Simulation summary

Ag-doped Σ9 (114)[1-10] symmetric tilt grain boundary in bcc Mo, solute coverage of one atom per 0.84 nm²
functional: r²SCAN
remark: only its sign was checked against measurements
Rice-Wang change in the work of separation per solute atom (negative if embrittling) (solute left where the cleavage finds it): -0.93 eV
change in the work of separation per area (solute left where the cleavage finds it): -0.18 J/m²

Si at the coincidence interface of Ir(111) with Si-terminated 3C-SiC(111), interfacial solute density of one atom per 0.77 nm², 4:3 surface cells in coincidence at 30°, SiC side strained by 1.9% and 1.9%
functional: PBEsol
remark: the same calculation in r2SCAN missed its lab check; an idealized interface, with no sites tried inside the SiC; the conductor would break within itself first
Rice-Wang change in the work of separation per solute atom (negative if embrittling) (solute on the Ir fracture surface): -0.39 eV

interstitial O at the coincidence interface of Al3Sc(111) with Si-terminated 3C-SiC(111), interfacial solute density of one atom per 1.16 nm², 4:13 surface cells in coincidence at 13.9°, SiC side strained by 4.1% and 4.1%
functional: RPBE
remark: the same calculation in r2SCAN missed its lab check; an idealized interface, with no sites tried inside the SiC; the conductor would break within itself first
Rice-Wang change in the work of separation per solute atom (negative if embrittling) (solute on the Al3Sc fracture surface): -0.28 eV

Ti on the Co site at the Σ11 (113)[1-10] symmetric tilt grain boundary in fluorite CoSi2, solute coverage of one atom per 0.94 nm²
functional: RPBE
remark: not checked against measurements; the fracture surfaces are metastable
Rice-Wang change in the work of separation per solute atom (negative if embrittling) (solute at its most stable site on either fracture surface): -0.72 eV

B at the Σ3 (111)[1-10] symmetric tilt grain boundary in fcc Cu, one solute atom per 0.66 nm²
functional: PBEsol
remark: only its sign in r2SCAN was checked against measurements
Rice-Wang change in the work of separation per solute atom (negative if embrittling) (solute left where the cleavage finds it): -0.36 eV

MoSi2 (C11b), (112)[1-10] symmetric tilt GB, W on Si site, solute coverage of one atom per 0.82 nm²
functional: RPBE
remark: not checked against measurements
Rice-Wang change in the work of separation per solute atom (negative if embrittling) (solute at its most stable site on either fracture surface): 0.13 eV

Cu solute atom in the Σ9 (221)/[1-10] symmetric tilt GB of face-centred cubic Al, solute coverage of one atom per 0.96 nm²
functional: r²SCAN
remark: only its sign was checked against measurements
Rice-Wang change in the work of separation per solute atom (negative if embrittling) (solute at its most stable site on either fracture surface): 0.23 eV
change in the work of separation per area (solute at its most stable site on either fracture surface): 0.04 J/m²

interstitial O at the coincidence interface of IrAl(110) with Ta-terminated WC-type TaN(0001), one solute atom per 1.14 nm², matched at 9:16 surface cells, rotated by 5.9°, TaN strained by -0.4% and -4.2%
functional: r²SCAN
remark: this method missed its lab check; an idealized interface, with no sites tried inside the TaN; the host has moments that may be an artifact; the conductor would break within itself first
Rice-Wang change in the work of separation per solute atom (negative if embrittling) (solute on the TaN fracture surface): -3.03 eV
change in the work of separation per area (solute on the TaN fracture surface): -0.43 J/m²

P at the Rh(111)/TiN(111) coincidence interface with N-terminated TiN, interfacial solute density of one atom per 1.00 nm², 16:13 surface cells in coincidence at 13.9°, TiN side strained by -0.4% and -0.4%
functional: r²SCAN
remark: this method missed its lab check; an idealized interface, with no sites tried inside the TiN; the host has moments that may be an artifact
Rice-Wang change in the work of separation per solute atom (negative if embrittling) (solute on the TiN fracture surface): -0.30 eV
change in the work of separation per area (solute on the TiN fracture surface): -0.05 J/m²

As substituting for Si at the coincidence interface of tetragonal MoSi2(110) with Si-terminated 3C-SiC(111), interfacial solute density of one atom per 0.71 nm², 4:9 surface cells in coincidence at 0.1°, SiC side strained by -2% and -2.3%
functional: RPBE
remark: the same calculation in r2SCAN missed its lab check; an idealized interface, with no sites tried inside the SiC
Rice-Wang change in the work of separation per solute atom (negative if embrittling) (solute on the MoSi2 fracture surface): -0.20 eV

theta-phase CuAl2, (101)[010] symmetric tilt GB, Sn on Al site, solute coverage of one atom per 0.92 nm²
functional: RPBE
remark: not checked against measurements; a lower structure of the clean boundary exists
Rice-Wang change in the work of separation per solute atom (negative if embrittling) (solute at its most stable site on either fracture surface): -0.66 eV

P substituting for Co at the coincidence interface of Si-terminated CoSi2(111) with β-Si3N4(0001), interfacial solute density of one atom per 0.49 nm², 4:1 surface cells in coincidence at 0°, Si3N4 side strained by -1.2% and -1.2%
functional: r²SCAN
remark: this method missed its lab check; an idealized interface, with no sites tried inside the Si3N4; the fracture surfaces are metastable
Rice-Wang change in the work of separation per solute atom (negative if embrittling) (solute on the CoSi2 fracture surface): -0.37 eV
change in the work of separation per area (solute on the CoSi2 fracture surface): -0.12 J/m²

P segregated at the Σ3 (112)[1-10] symmetric tilt grain boundary in fcc Rh, solute coverage of one atom per 0.71 nm²
functional: r²SCAN
remark: only its sign was checked against measurements
Rice-Wang change in the work of separation per solute atom (negative if embrittling) (solute at its most stable site on either fracture surface): -1.11 eV
change in the work of separation per area (solute at its most stable site on either fracture surface): -0.25 J/m²

interstitial H at the metastable form of the coincidence interface of NiAl(110) with N-terminated wurtzite AlN(000-1), interfacial solute density of one atom per 0.93 nm², 8:11 surface cells in coincidence at 12.4°, AlN side strained by 3.7% and -2.7%
functional: PBEsol
remark: the same calculation in r2SCAN missed its lab check; an idealized interface, with no sites tried inside the AlN; the clean interface may be only metastable; the conductor would break within itself first; the fracture surfaces are metastable
Rice-Wang change in the work of separation per solute atom (negative if embrittling) (solute on the NiAl fracture surface): -0.52 eV

Si substituting for Ru at the coincidence interface of RuAl(110) with Ti-terminated TiN(111), one solute atom per 1.64 nm², matched at 13:21 surface cells, rotated by 11.3°, TiN strained by 1.7% and -1.2%
functional: PBEsol
remark: the same calculation in r2SCAN missed its lab check; an idealized interface, with no sites tried inside the TiN; the conductor would break within itself first
Rice-Wang change in the work of separation per solute atom (negative if embrittling) (solute on the TiN fracture surface): 0.11 eV

K at the fcc Au Σ7 (321)[-111] symmetric tilt GB, solute coverage of one atom per 0.95 nm²
functional: RPBE
remark: only its sign in r2SCAN was checked against measurements
Rice-Wang change in the work of separation per solute atom (negative if embrittling) (solute at its most stable site on either fracture surface): -1.58 eV